crystal  case  method  remark  result
pristine Cu(100)  inhibitor layer of butanethiol (bound by BuSH → C4H9S* + ½ H2), 1.01 nm² cell  RPBE//r2SCAN+rVV10  r2SCAN+rVV10 missed its lab check on layers' densities and losses  reaction energy per added molecule from 0 to 1 per nm² -0.62 eV
pristine Mo(110)  reaction Mo(CO)6 → Mo(CO)5* + CO* at a full inhibitor layer of trimethylamine (bound by NMe3 → C3H8N* + ½ H2; 3.3 per nm²), 1.54 nm² cell, gas at 10 Pa  transition-state theory on optB88-vdW//r2SCAN+rVV10  not checked against measurements; from a constrained structure, not a true saddle; the rate leaves out the wait in a deeper state, so may be far too fast; the top may be a constrained point on the way into the layer; the top may be too high; with estimated vibrations  log10(r_net / s⁻¹) per site at 150 °C, competing reactions neglected -0.4; log10(r_net / s⁻¹) per site at 250 °C, competing reactions neglected -1.0; log10(r_net / s⁻¹) per site at 350 °C, competing reactions neglected -1.3
bare TiN(100)  reaction C4H12NSi* → CH3* + C3H9NSi* at a full inhibitor layer of bis(dimethylamino)dimethylsilane (bound by SiMe2(NMe2)2 → SiC4H12N* + C2H6N*; 1.1 per nm²), 1.78 nm² cell  transition-state theory on optB88-vdW//r2SCAN+rVV10  r2SCAN+rVV10 missed its lab check on layers' densities and losses; faster ways of decomposing weren't searched; the product can fall back, so it assumes a further step that takes 1 s; the products may lie far above their lowest places; with estimated vibrations  log10(r_net / s⁻¹) per site at 150 °C, competing reactions neglected -16.9; log10(r_net / s⁻¹) per site at 250 °C, competing reactions neglected -13.8; log10(r_net / s⁻¹) per site at 350 °C, competing reactions neglected -11.6; log10(r_net / s⁻¹) per site at 450 °C, competing reactions neglected -10.1
wurtzite CoO(0001) with 5.7 bridging OH per nm² (a model of cobalt's native oxide), carrying the product of Mo(CO)6 → Mo(CO)5* + CO  reaction Mo(CO)5* + H2 → Mo(CO)4(H2)* + CO, 1.40 nm² cell, gas at 10 Pa  transition-state theory on optB88-vdW//r2SCAN+rVV10  not checked against measurements; this method nearly closes the oxide's gap  −k_B d ln k_des/d(1/T) of the gaseous product at 250 °C 0.85 eV; base-10 logarithm of the product desorption rate constant in s⁻¹ at 250 °C 8.0
Si0.5Ge0.5(100), with OH on each dimer's Si and H on its Ge, on alternate sides of the row  reaction O-[C3H9Si]* + MoCl5 → O-MoCl4* + [C3H9Si]Cl at a full inhibitor layer of (dimethylamino)trimethylsilane (bound by SiMe3(NMe2) + H* → SiC3H9* + C2H7N; 3.3 per nm²), 1.22 nm² cell  r2SCAN+rVV10  not checked against measurements; a higher saddle may lie on the way; an electron may have moved between the precursor and the surface; from a constrained structure, not a true saddle; one random arrangement of the alloy  ΔE_TS (vs. separated reactants) 3.06 eV; energy barrier with respect to the adsorbed state 3.81 eV
model native oxide of W: a-WO₃, 4.1 OH nm⁻²  reaction O-H* + Ru(EtCp)(dmpd) → O-Ru(dmpd)* + EtCpH (Ru(EtCp)(dmpd) = (2,4-dimethylpentadienyl)(ethylcyclopentadienyl)ruthenium), 1.46 nm² cell  rev-vdW-DF2//r2SCAN+rVV10  r2SCAN+rVV10 missed its lab check on barriers; one patch of a glass that a learned potential made  energy barrier with respect to the adsorbed state 0.72 eV; ΔE_TS (vs. separated reactants) -0.19 eV
bare amorphous HfO2  reaction O-[C3H9Si]* + Hf(NMe2)4 → O-Hf(NMe2)3* + [C3H9Si]NMe2 (Hf(NMe2)4 = tetrakis(dimethylamido)hafnium) at a full inhibitor layer of (dimethylamino)trimethylsilane (bound by SiMe3(NMe2) → SiC3H9* + C2H6N*; 0.8 per nm²), 1.19 nm² cell, gas at 10 Pa  transition-state theory on optB88-vdW//r2SCAN+rVV10  not checked against measurements; one patch of a glass that a learned potential made; with estimated vibrations  E_a(from adsorbed state, 250 °C) in the Arrhenius rate law 1.30 eV; log10 of the surface reaction rate constant relative to the adsorbed state, k in s⁻¹, T = 250 °C 0.6; log10 of the backward rate constant (s⁻¹) at 250 °C -1.1; log10 of the reactive uptake coefficient at 250 °C -7.4
a-SiO₂ slab with 4.1 surface OH per nm²  tris(tert-butoxy)(hydroxy)silane adsorbed on a full inhibitor layer of (dimethylamino)trimethylsilane (bound by SiMe3(NMe2) + H* → SiC3H9* + C2H7N; 2.8 per nm²), less one molecule per cell,, 1.45 nm² cell  transition-state theory on optB88-vdW//r2SCAN+rVV10  not checked against measurements; one patch of a glass that a learned potential made; the slab has a lower form; with estimated vibrations  Arrhenius activation energy for molecular desorption (250 °C) 1.18 eV; log10 of the molecular desorption rate constant in s⁻¹ at 150 °C 5.5; log10 of the molecular desorption rate constant in s⁻¹ at 250 °C 8.3; log10 of the molecular desorption rate constant in s⁻¹ at 350 °C 10.1
pristine W(110)  reaction MoOCl4 → MoOCl3* + Cl* at a full inhibitor layer of aniline (bound by aniline → C6H6N* + ½ H2; 2.7 per nm²), 1.48 nm² cell  r2SCAN+rVV10  not checked against measurements  ΔE_TS (vs. separated reactants) -0.70 eV; energy barrier with respect to the adsorbed state 2.80 eV; adsorbed-product state energy with respect to the isolated reactants -3.91 eV
rutile SnO₂(110), hydroxylated (terminal OH: 4.7 nm⁻², bridging OH: 4.7 nm⁻²)  HfCl4 adsorbed on a full inhibitor layer of (dimethylamino)trimethylsilane (bound by SiMe3(NMe2) + H* → SiC3H9* + C2H7N; 2.3 per nm²), 1.29 nm² cell  r2SCAN+rVV10  sensitive to the slab's thickness  smallest separation between an Hf atom of the molecule and an H atom of an inhibitor 3.25 Å; h(Hf) of the precursor above the uppermost heavy atom of the unperturbed layer 3.4 Å; net Bader charge of the adsorbed molecule 0.00 e
amorphous Si₃N₄ with 4.3 NH₂ and 4.3 NH per 100 Å² of surface  bis(ethylcyclopentadienyl)ruthenium adsorbed on a full inhibitor layer of octylphosphonic acid (bound by OctPO3H2 + NH2* → PC8H18O3* + NH3; 4.3 per nm²), 1.16 nm² cell, gas at 10 Pa  transition-state theory on rev-vdW-DF2//r2SCAN+rVV10  not checked against measurements; one patch of a glass that a learned potential made; the slab has a lower form; with estimated vibrations  log10(equilibrium coverage) of the molecularly adsorbed species at 250 °C, as a fraction of sites and with reactions neglected -10.1
a-Si₂N₂O surface with 1.7 NH₂ nm⁻², 3.4 OH nm⁻² and 3.4 NH nm⁻²  bis(ethylbenzene)molybdenum adsorbed, 1.18 nm² cell  transition-state theory on ωB97M-V//r2SCAN+rVV10  not checked against measurements; one patch of a glass that a learned potential made; the slab has a lower form  Arrhenius activation energy for molecular desorption (250 °C) 0.98 eV; log10 of the molecular desorption rate constant in s⁻¹ at 150 °C 6.3; log10 of the molecular desorption rate constant in s⁻¹ at 250 °C 8.6; log10 of the molecular desorption rate constant in s⁻¹ at 350 °C 10.1; log10 of the molecular desorption rate constant in s⁻¹ at 450 °C 11.1
pristine Ru(0001)  reaction Ru(acac)2(CO)2 → Ru(acac)(CO)2* + acac* (Ru(acac)2(CO)2 = bis(acetylacetonato)dicarbonylruthenium) at a full inhibitor layer of butanethiol (bound by BuSH → C4H9S* + ½ H2; 5.7 per nm²), less one molecule per cell,, 1.57 nm² cell  optB88-vdW//r2SCAN+rVV10  not checked against measurements; from a constrained structure, not a true saddle  ΔE_TS (vs. separated reactants) 3.45 eV; energy barrier with respect to the adsorbed state 4.52 eV; change in transition-state energy on inhibition, inhibited minus uninhibited, most favourable site on each surface 6.06 eV
Si(100)-(2×1) surface with one OH and one H per dimer and all OH groups aligned on one side of the row  reaction O-[C3H9Si]* + Hf(NMe2)4 → O-Hf(NMe2)3* + [C3H9Si]NMe2 (Hf(NMe2)4 = tetrakis(dimethylamido)hafnium) at a full inhibitor layer of (dimethylamino)trimethylsilane (bound by SiMe3(NMe2) + H* → SiC3H9* + C2H7N; 3.4 per nm²), less one molecule per cell,, 1.18 nm² cell  optB88-vdW//r2SCAN+rVV10  not checked against measurements  adsorbed-product state energy with respect to the isolated reactants 0.06 eV
hydroxylated monoclinic ZrO2(-111), with 4.5 bridging OH per nm², carrying the product of Ru(dmbd)(CO)3 → Ru(dmbd)(CO)2* + CO  H2 adsorbed, 1.33 nm² cell  r2SCAN+rVV10  -  d(H_ads–Zr_surf), shortest 2.59 Å; net Bader charge of the adsorbed molecule 0.00 e
a-Al₂O₃ (7.2 OH/nm²) bearing O-Co(CO)₂* formed by O-H* + CpCo(CO)2 → O-Co(CO)₂* + CpH  reaction Co(CO)2* + H2 → CoH(CO)2* + H* (with that H on an atom that held the fragment), 1.11 nm² cell, gas at 10 Pa  transition-state theory on r2SCAN+rVV10  not checked against measurements; one patch of a glass that a learned potential made; the slab has a lower form; with estimated vibrations  log10(A / s⁻¹) for the reaction from the adsorbed state at 250 °C 10.8; log10 of the surface reaction rate constant relative to the adsorbed state, k in s⁻¹, T = 250 °C 2.7